DFT results

Task: estimate the GFN1-xTB (tight binding) result for ZrGeSi4N8 [#160].
Answer: mean electron mass 1.37 m_e

Task: estimate the GLLB-SC result for InGaN2 [P3m1] (-1% uniaxial strain along [0001]).
Answer: mean electron mass 0.10 m_e